Calculated properties

r2SCAN meta-GGA gives tetragonal Mg2CrIr5B2 (space group P4/mbm) a states at the Fermi level of 0.20 per eV per atom.